Calculated properties

At the r2SCAN level, tetragonal (P42/nmc) Hf0.5Zr0.5O2 with Tb on 6.25% of the cation sites and compensating vacancies on 1.56% of the O sites (stress-free, one quasi-random Hf15Zr15Tb2O63 cell) (remark: not checked against measurements; 4f levels left out) shows a calculated VBM–CBM gap (counting any defect levels) of 4.68 eV.
According to optB86b-vdW, a bilayer of H-WSTe (Te-W-S from the bottom) on H-WSTe (S-W-Te from the bottom) in AbA BcB stacking (stacking written from the bottom layer up, anion sites capitalized) (remark: not checked against measurements) has a calculated VBM–CBM gap of 1.09 eV.
At the HSE06 on r2SCAN+rVV10 geometries level, wurtzite ZnS with Mg on 33.3% of the cation sites (stress-free, one quasi-random Zn32Mg16S48 cell, lowest unconstrained path found for polarization reversal in 48 formula units) shows a calculated VBM–CBM gap (at the transition state) of 3.63 eV.
According to HSE06 on r2SCAN+rVV10 geometries, baddeleyite-type (P21/c) ZrO2 with La substituting 6.25% of the cations, dopant-compensating vacancies on 1.56% of the O sites and additional uncompensated vacancies on 3.12% of the O sites (zero stress, one Zr30La2O61 special quasirandom structure (SQS)) (remark: not checked against measurements) has a calculated VBM–CBM gap (counting any defect levels) of 1.19 eV.
According to HSE06 on r2SCAN+rVV10 geometries, layered hexagonal (held flat) AlN with Si on 6.25% of the cation sites and compensating vacancies on 2.08% of the cation sites (clamped to the wurtzite phase's (0001) plane at +2% biaxial strain, one quasi-random Al44Si3N48 cell) (remark: this method missed its lab check) has a calculated VBM–CBM gap (counting any defect levels) of 4.59 eV.
At the LDA level, layered hexagonal (held flat) ZnO with Ca on 25% of the cation sites (clamped to the wurtzite phase's (0001) plane at +3% biaxial strain, one quasi-random Zn36Ca12O48 cell) (remark: the same calculation in HSE06 missed its lab check) shows a calculated VBM–CBM gap (counting any defect levels) of 1.66 eV.
According to HSE06 on r2SCAN+rVV10 geometries, a bilayer of MoSSe (Se-Mo-S from the bottom) on MoSSe (S-Mo-Se from the bottom) in AbA BcB stacking (at -4% biaxial strain, sites lettered from the bottom, anions in capitals) (remark: not checked against measurements) has a calculated VBM–CBM gap of 1.86 eV.
According to DD-PBE0 on r2SCAN+rVV10 geometries, a perovskite-type BaTiO3/BaZrO3 superlattice with (111) interfaces (3 and 1 cation planes in turn, stress-free, space group Cm) (remark: not checked against measurements; functionals give different space groups) has a calculated VBM–CBM gap of 3.76 eV.
At the HSE06 on r2SCAN+rVV10 geometries level, AlN in the flat-layer P6_3/mmc-type hexagonal structure (planarity imposed), cation sites 6.25% occupied by Hf and 2.08% vacant for charge neutrality (in-plane lattice fixed to that of wurtzite (0001) at +3% biaxial strain, one Al44Hf3N48 special quasirandom structure) (remark: this method missed its lab check) shows a calculated VBM–CBM gap (counting any defect levels) of 4.05 eV.
At the HSE06 on r2SCAN+rVV10 geometries level, ZrO2, polar orthorhombic phase (Pca21) (+1% biaxially strained (101) film, homogeneous polarization reversal along the T-phase path) shows a calculated VBM–CBM gap (at the transition state) of 5.76 eV.
At the HSE06 on r2SCAN+rVV10 geometries level, wurtzite GaN with Be on 12.5% of the cation sites and Ge on 12.5% of the cation sites (stress-free, one quasi-random Ga36Be6Ge6N48 cell) (remark: this method missed its lab check) shows a calculated VBM–CBM gap (counting any defect levels) of 2.91 eV.
According to HSE06 on r2SCAN+rVV10 geometries, europium-doped ZrO2, antipolar orthorhombic phase (Pbca), 12.5% of cation sites doped, 3.12% of oxygen sites vacant as compensation (zero stress, one Zr28Eu4O62 special quasirandom structure (SQS)) (remark: not checked against measurements; 4f levels left out) has a calculated VBM–CBM gap (counting any defect levels) of 5.23 eV.
According to PBEsol, scandium-doped HfO2, antipolar orthorhombic phase (Pbca), 6.25% of cation sites doped, 1.56% of oxygen sites vacant as compensation (in-plane lattice fixed to the polar phase's (111) plane at +2% biaxial strain, most stable orientation of this phase, one Hf30Sc2O63 special quasirandom structure) (remark: not checked against measurements) has a calculated VBM–CBM gap (counting any defect levels) of 3.54 eV.
According to r2SCAN+rVV10, (Zn, Ti) co-doped layered hexagonal AlN with 16.7% Zn and 16.7% Ti on the cation sites, layers held flat (in-plane lattice fixed to that of wurtzite (0001) at -2% biaxial strain, one Al32Zn8Ti8N48 special quasirandom structure) (remark: the same calculation in HSE06 missed its lab check) has a calculated VBM–CBM gap (counting any defect levels) of 0.85 eV.
According to HSE06, Na-B co-doped wurtzite ZnO with 8.33% Na and 8.33% B on the cation sites (zero stress, one Zn40Na4B4O48 special quasirandom structure (SQS)) (remark: this method missed its lab check) has a calculated VBM–CBM gap (counting any defect levels) of 2.56 eV.
According to HSE06 on r2SCAN+rVV10 geometries, FE-phase HfO2 (Pca21) with [Y] = 12.5% of cation sites, compensating [V_O] = 3.12% of O sites and the dopants filling consecutive cation c-planes one by one (zero stress, Hf28Y4O62 supercell, lowest-energy unconstrained polarization switching path found for 32 formula units) (remark: a more distorted form of the stress-free polar phase is lower) has a calculated VBM–CBM gap (at the transition state) of 5.30 eV.